Calculated properties

| Formula | System | Functional | Remark | Result |
|---|---|---|---|---|
| transition state in the aqueous oxidation of the Ge-Ge bond of GeH-Ge at a corner of a ten-atom cage cut from germanium and capped with H, as on a (111) face (a cluster model of germanium) by H2O2 | 3 further explicit waters, etchant at 1 mol/L, one-step oxidation; at this point: 2 Ge-O bonds form, Ge-Ge breaks, O-O breaks and 4 H transfers | ωB97M-V/SMD//B3LYP-D4 | probably too high, as this functional overestimates saddles with a long O-O bond | Ge-Ge Wiberg bond order (bond to the leaving group) 0.67; intrinsic atomic orbital charge on the central Ge 0.15 e; intrinsic atomic orbital charge on the leaving Ge 0.28 e; Ge-O Wiberg bond order (forming bond) 0.24 |
| second transition state in the aqueous cleavage of the Ge-Ge bond of Ge(OH)2-Ge on an edge of a ten-atom cage cut from germanium and capped with H, as on a (100) face (a cluster model of germanium) by HF2⁻ | 3 further explicit waters, etchant at 1 mol/L, associative path; at this point: Ge-Ge breaks and H transfer | ωB97M-V/SMD//B3LYP-D4 | - | Ge-Ge Wiberg bond order (bond to the leaving group) 0.07; intrinsic atomic orbital charge on the central Ge 1.37 e; intrinsic atomic orbital charge on the leaving Ge -0.40 e |
| second transition state in the aqueous oxidation of the Ge-Ge bond of GeH(GeH3)(OH)-GeH3 (a cluster model of germanium) by H2SO5 | 3 further explicit waters, etchant at 1 mol/L, its parts already together, multistep oxidation; at this point: H transfer | ωB97M-V/SMD//B3LYP-D4 | - | Ge-Ge Wiberg bond order (bond to the leaving group) 0.96; intrinsic atomic orbital charge on the central Ge 0.51 e; intrinsic atomic orbital charge on the leaving Ge 0.29 e |